[r2SCAN] 3C-SiC, Ti(i) defect (remark: the spin is unsure; a lower state may be missing): unpaired electron count at charge +4 = 0.0, unpaired electron count at charge +3 = 1, Ti site-projected magnetic moment inside the PAW augmentation sphere, defect charge +3 = 0.28 μ_B
[r2SCAN] AlN, Cr(Al) defect: unpaired electron count at charge +3 = 0.0, unpaired electron count at charge +2 = 1, unpaired electron count at charge +1 = 2, unpaired electron count at charge 0 = 3, unpaired electron count at charge -1 = 4, unpaired electron count at charge -2 = 5
[r2SCAN] alpha-Al2O3 [R-3c], As on Al's site: unpaired electron count at charge +2 = 0.0, unpaired electron count at charge 0 = 0.0, unpaired electron count at charge -1 = 1, unpaired electron count at charge -2 = 0.0, unpaired electron count at charge -4 = 0.0, As site-projected magnetic moment inside the PAW augmentation sphere, defect charge -1 = 0.45 μ_B
[r2SCAN] ZrO2 [P42/nmc], Pt on Zr's site (remark: the spin is unsure): unpaired electron count at charge -4 = 0.0, Pt site-projected magnetic moment inside the PAW augmentation sphere, defect charge +5 = 0.68 μ_B, Pt site-projected magnetic moment inside the PAW augmentation sphere, defect charge +4 = 0.65 μ_B, Pt site-projected magnetic moment inside the PAW augmentation sphere, defect charge +3 = 0.39 μ_B, Pt site-projected magnetic moment inside the PAW augmentation sphere, defect charge +1 = 0.47 μ_B